Computed values

According to transition-state theory on rev-vdW-DF2//r2SCAN+rVV10, the reaction Mo(C6H6)2 → Mo(C6H6)* + C6H6* at a full inhibitor layer of acetylacetone (enol) (bound by Hacac → C5H7O2* + ½ H2; 2.7 per nm²) on bare tungsten(110) (1.48 nm² cell, gas at 10 Pa) (remark: not checked against measurements; a structure isn't fully relaxed; from a constrained structure, not a true saddle; the inhibitors move aside, over an unknown barrier; with estimated vibrations) has a log k (base 10, k in s⁻¹) for the surface reaction from the adsorbed state at 250 °C of -45.1.

According to PBE0-D3(BJ) on r2SCAN+rVV10 geometries, the reaction Si-N + NH3 → Si-NH2 + H-N of one molecule with one Si-N bond in Si<sub>4</sub>O<sub>5</sub>N<sub>2</sub> (amorphous) (at one 1.71 Å bond picked as typical, with the attacked Si bonded to 4 N, and the leaving N to 3 Si at angles of 113° and 129° to the bond) (remark: a learned potential made the glass; the attacked bond doesn't fully break) has a theoretical zone-center band gap of the transition-state supercell of 6.29 eV and a theoretical product-state energy gap of the cell at the Gamma point of 6.04 eV.

At the r2SCAN+rVV10//rev-vdW-DF2 level, the decomposition SiF<sub>2</sub>I<sub>2</sub>* → SiF<sub>2</sub>I* + I* over Si-terminated PtSi(011), indexed with b < a < c (remark: not checked against measurements) shows a surface reaction energy ΔE, each adsorbate in its own cell of -1.76 eV.

At the HSE06 level, a peroxide defect formed by hole self-trapping (charge state +2) in low-density a-InGaZnO<sub>4</sub> (4.75 g/cm³) (on atoms within a few Å of an O site at the top of the valence band, originally bonded to Zn at 1.92 Å, Zn at 1.94 Å, In at 2.12 Å) (remark: a learned potential made the glass; not checked against measurements, and a related check on crystals missed; one site in one model; includes a lasting rearrangement of the glass) shows a (+2/0) thermodynamic transition level below the conduction band edge of 1.79 eV and a (+2/0) thermodynamic transition level above the valence band edge of 0.78 eV.

According to RPBE on rescaled r2SCAN geometries, a free-standing 0.75 nm thick (110) film of CoSi2 in Fm-3m (4 atomic layers, with 5 H atoms/nm² adsorbed in an ordered layer on the top face, 300 K, current along [1-10]) (remark: not checked against measurements) has a ballistic conductance per unit width at E − E<sub>F</sub> = -0.2 eV of 5.97 G₀/nm, a ballistic conductance per unit width at E − E<sub>F</sub> = -0.1 eV of 6.76 G₀/nm, a ballistic conductance per unit width at E − E<sub>F</sub> = +0.1 eV of 5.81 G₀/nm and a ballistic conductance per unit width at E − E<sub>F</sub> = +0.2 eV of 4.28 G₀/nm.

According to ωB97M-V/SMD//B3LYP-D4 with no outer waters, the aqueous conversion of [Ca(C5H7O2)(H2O)5]⁺ (pentagonal bipyramidal, singlet, ligand bound by 2 carbonyl O) to [Ca(C5H7O2)(H2O)4]⁺ (octahedral, singlet, ligand bound by 2 carbonyl O) (balanced by liquid water; ligand, in any protonation state: acetylacetonate) (remark: not checked against measurements) has a ΔG°(25 °C) of 8.3 kJ/mol.

At the rev-vdW-DF2 level, the band of the antisymmetric C-H stretch of CH3 bonded to C (6 modes per cell) at the reacting site after the step AsH2C(CH3)3(g) → AsHC(CH3)3* + H* (at two bonded surface atoms (bare Al and bare As)) on clean AlAs(110) (1.4 nm² cell) (remark: the product may have lower forms) shows a harmonic freq. (intensity-weighted avg.) of 2978 cm⁻¹.

At the LAK + Landauer transport level, the CsCl-type RuAl Σ3 (112)[1-10] symmetric tilt boundary with Mg replacing Ru (4.59 solute atoms per nm²) (remark: the same calculation in r2SCAN missed its lab check on pure metals' clean boundaries; the solute changed the boundary's structure; may not be converged) shows a ΔRA relative to the clean boundary of 1.12 fΩ m², a resistance–area product (RA) of 1.82 fΩ m², a R̄ of 71.3 % and a Landauer conductance per unit area of 0.3915 ×10¹⁵ S/m².

According to LAK on r2SCAN geometries, a Zn atom (bonded to 4 O; 3.76 Å from the defect) at interstitial H (charge +1; as a hydroxyl; nearest metals Zn at 2.3 Å, Zn at 2.4 Å, Zn at 2.5 Å, Zn at 2.8 Å and Zn at 3.2 Å) in a-Ga-Zn-O (cation ratio Ga:Zn = 1:1) (remark: such values missed their lab check; a learned potential made the glass; the sign means little, as η is near 1) has a ⁶⁷Zn quadrupole coupling constant (C_Q) of -13.0 MHz.

At the HSE06 level, a substitutional B impurity at the Si site neighboring a substitutional C impurity at the N site in beta-silicon nitride (charge +1, spin 1/2, on the N site with 3 Si at a mean 1.73 Å, about C1 symmetry, nucleus: Si with 4 N at 1.70 to 1.91 Å, 2.71 Å from the atom with the most spin) (remark: the isotropic part lacks core polarization) shows a smallest-magnitude principal value of the ²⁹Si hyperfine tensor of -18.0 MHz, a ²⁹Si A-tensor principal component of second-largest magnitude of -18.4 MHz and a ²⁹Si A-tensor eigenvalue of greatest magnitude of -24.5 MHz.

According to CCSD(T)//ωB97X-D3(BJ), gaseous SiF2(OEt) (name: ethoxodifluorosilicon) (remark: not checked against measurements) has a vertical ionization potential of 9.25 eV, an adiabatic ionization energy of 7.67 eV, a vertical EA of 1.16 eV, an adiabatic electron affinity of 2.05 eV and an anion VDE of 2.97 eV.

At the r²SCAN level, a substitutional Ti impurity at the Ga site in ZB gallium arsenide (charge +1) shows an isotropic on-site force constant of Ti of 12.3 eV/Å².

At the r2SCAN+rVV10 level, the reaction C4H10O3P* → C4H9* + HO3P* at a full inhibitor layer of butylphosphonic acid (bound by BuPO3H2 → PC4H10O3* + ½ H2; 5.4 per nm²) on bare copper(111) (1.48 nm² cell) (remark: a surface atom is also pulled from its site; other bonds change too) shows a d<sub>TS</sub>(P–C) of the bond cleaved in the reaction of 2.38 angstrom and a lower limit of the transition-state imaginary frequency of 65 cm⁻¹.

At the RPBE//r2SCAN+rVV10 level, the reaction Li* + F* + Ga(NMe2)3(g) → Li vacancy + Li(NMe2)(g) + GaF(NMe2)2(g) at a top Li atom (originally bonded to 5 F) on (100) LiF surface (1.18 nm² cell) (remark: r2SCAN+rVV10 missed its lab check on which materials etch) shows an overall reaction energy per removed atom of 4.02 eV.

At the r2SCAN ΔSCF on r2SCAN+rVV10 geometries level, a C atom (in C2H5O3Zn; bonded to 2 H, C and Zn) of the adsorbed product of the step O-ZnEt* + O3 → O-Zn(CH2CH2-OOOH)* (earlier: ZnEt2 binds at O-H and loses Et as C2H6) on hydroxylated wurtzite ZnO(0001) (5.6 bridging OH/nm²) (coverage 0.92 per nm²) (remark: its lab check passed, but had no case like this; the slab has an unscreened polarization field; the slab's own field lowers the top's lines by roughly 0.2 eV against the substrate's; the product may have lower forms) shows a C 1s binding energy (referenced to the vacuum level of the adsorbate-free surface, calibrated to one measured line) of 287.37 eV.

According to ωB97M-V//ωB97X-D3(BJ), homolytic cleavage of the Sr–F bond in gaseous SrF (remark: not checked against measurements) has a ΔE<sub>diss</sub>(0 K) of 5.39 eV.

According to ωB97M-V//ωB97X-D3(BJ), the gas-phase dissociation TiCl3(OtBu)⁺ → TiCl3 + OtBu⁺ (rearranged) (remark: not checked against measurements; the ion is at best metastable) has a dissociation energy D_0 of -0.17 eV.

At the rev-vdW-DF2//r2SCAN+rVV10 level, the reaction Hf* + 2 GaCl3(g) → [2 Ga in Hf's place, with 2 Cl adsorbed]* + HfCl4(g) at a top Hf atom (originally bonded to 6 O) on clean m-HfO<sub>2</sub>(-111) (1.31 nm² cell) (remark: not checked against measurements) shows an energy of reaction for the conversion of -0.53 eV.

At the optB88-vdW//rev-vdW-DF2 level, HN(CH<sub>3</sub>)<sub>2</sub> adsorbed on Si-terminated TiSi<sub>2</sub>(111) (Strukturbericht C54) (remark: the same calculation in rev-vdW-DF2 missed its lab check) shows a ΔE<sub>ads</sub> (negative for stable adsorption) of -1.00 eV and a formation energy referenced to gas-phase CH<sub>4</sub>, NH<sub>3</sub> and H<sub>2</sub> of 0.88 eV.

According to optB86b-vdW on r2SCAN geometries, Mo migration by the vacancy mechanism in WC in P-6m2 (on W's site, paired with a vacancy of W, rich limits set by the pure elements or spontaneous vacancies, ignoring other compounds) (remark: the same calculation in r2SCAN missed its lab check; diffusion in real samples may be far faster) has a diffusion activation energy at the equilibrium vacancy concentration under W-rich conditions of 10.45 eV and a diffusion activation energy at the equilibrium vacancy concentration under C-rich conditions of 9.95 eV.

At the B2GP-PLYP-D3(BJ)//ωB97X-D3(BJ) level, the gas-phase dissociative electron attachment e⁻ + CuCp2 → CuCp⁻ + Cp (remark: not checked against measurements; a structure keeps a stray imaginary mode) shows a thermochemical threshold E<sub>th</sub>(0 K) of 0.66 eV.

At the r²SCAN level, an O atom (bonded to 2 Ga and 1 Zn; 3.82 Å from the defect) at an O vacancy (charge 0; the missing O was bonded to 4 Zn; nearest metals Zn at 1.5 Å, Zn at 1.6 Å, Zn at 2.3 Å, Zn at 2.4 Å and Zn at 3.6 Å) in a-Ga-Zn-O (cation ratio Ga:Zn = 1:5) (remark: not checked against measurements; a learned potential made the glass; with the core hole its sign may differ) shows an O 1s binding energy shift without final-state effects, relative to the O average in the defect-free film of 0.13 eV and an O 1s BE shift (initial state only, same atom, defective minus pristine) of -0.09 eV.

According to rev-vdW-DF2//r2SCAN+rVV10, Cl/Pt(111) with 1.2 Cl atoms nm⁻² adsorbed on the originally clean surface (0.80 nm² cell) (remark: r2SCAN+rVV10 missed its lab check on level shifts; r2SCAN+rVV10's magnetism here may be an artefact) has a work function Φ of 5.71 eV and a shift in work function (ΔΦ) caused by the surface modification of -0.22 eV.

According to LC-ωPBE-D3(BJ)/SMD//B3LYP-D4, Si(CH<sub>3</sub>)<sub>3</sub>-OSi(OH)<sub>3</sub> (a model compound for silanized oxides or low-k films) undergoing Si–O cleavage by OH⁻ in aqueous medium (3 further explicit waters, etchant at 1 mol/L, associative path) (remark: this method missed its lab check) has a ΔG of the reactant complex vs. separated reactants (25 °C) of -4.8 kJ/mol, a free energy of the Si–O bond-forming transition state TS1 relative to the isolated reactants at 25 °C of 79.5 kJ/mol, a Gibbs energy of the addition intermediate at 25 °C measured from the isolated reactants of 70.3 kJ/mol, a ΔG‡(TS2) with respect to the separated reactants for Si–O bond scission at 25 °C of 78.4 kJ/mol and a ΔG of the product complex vs. separated reactants (25 °C) of 8.8 kJ/mol.

At the ωB97M-V//ωB97X-D3(BJ) level, the gas-phase dissociation EtCHO⁺ → C2H5⁺ + HCO (parent molecule: propanal) (remark: not checked against measurements) shows a dissociation energy D_0 of 1.69 eV.

According to B2GP-PLYP-D3(BJ)//ωB97X-D3(BJ), the gas-phase dissociation GaMe(iPr) → GaMe + iPr (remark: not checked against measurements) has a ΔE<sub>diss</sub>(0 K) of 1.04 eV.

According to PBEsol, a substitutional W impurity at the C site in 3C-silicon carbide in F-43m, #216 (charge +2, W relaxed off the site) (remark: from a small supercell, whose images affect the defect strongly) has a minimum principal value of the onsite force-constant tensor Φ<sub>ii</sub> of the tungsten atom of 15.9 eV/Å², a W self-force constant in the principal direction of intermediate stiffness of 35.3 eV/Å² and a W self-force constant along the stiffest principal axis of 35.3 eV/Å².

At the harmonic transition-state theory on r2SCAN+rVV10//rev-vdW-DF2 level, the reaction Mo((CH3)3CNH)(NH2)* → Mo((CH3)3CNH)(NH)* + H* on Mo/N-terminated β-Mo2N(001) (remark: the same calculation in rev-vdW-DF2 missed its lab check on barriers) shows a log10 of the reverse rate constant in s⁻¹ at 300 °C, per site at unit coverages of 1.3.

At the binary-encounter-Bethe (BEB) theory on Hartree-Fock orbitals with an ωB97M-V threshold level, gaseous CrCl2 (name: chromium dichloride) (remark: not checked against measurements; Hartree-Fock's electronic state may differ from DFT's) shows a total electron-impact ionization cross section Q<sub>ion</sub>(100 eV) of 9.22 Å², a total electron-impact ionization cross section Q<sub>ion</sub>(200 eV) of 7.37 Å², a total electron-impact ionization cross section Q<sub>ion</sub>(500 eV) of 4.39 Å² and a total electron-impact ionization cross section Q<sub>ion</sub>(1000 eV) of 2.69 Å².

According to ωB97X-D3(BJ), gaseous Si2HCl5 (name: pentachlorodisilane) has a vibrational zero-point energy of 0.524 eV, a minimum harmonic frequency ω<sub>min</sub> of 24 cm⁻¹ and a harmonic wavenumber of the highest-frequency mode of 2296 cm⁻¹.

At the r2SCAN-D4/SMD//B3LYP-D4 level, F⁻-assisted hydrolysis of the Si–O bond in Si(OH)F<sub>2</sub>-OSiH<sub>3</sub> (SiO<sub>2</sub> cluster model) in aqueous solution (3 further explicit waters, etchant at 1 mol/L, associative path) (remark: this method missed its lab check) shows a Gibbs free energy barrier at 25 °C (largest rise from the reactants or any preceding minimum, including off-path minima) of 56.5 kJ/mol and a log₁₀(k<sub>TST</sub>/s⁻¹) per bond (25 °C, [etchant] = 1 M) of 2.9.

At the LDA level, a rutile cell of 8 TiO<sub>2</sub> formula units in which hafnium replaces 1 of the titanium atoms ((101) film clamped to the lattice of SnO2, space group P1, the ideal rutile cell's axes) (remark: the same calculation in PBEsol on the r2SCAN+rVV10 structure missed its lab check; for one orientation of the dopants) shows an ε<sub>∞</sub>,aa of 6.30, an ε^∞_bb of 6.27 and a cc component of the high-frequency dielectric tensor ε<sub>∞</sub> of 7.96.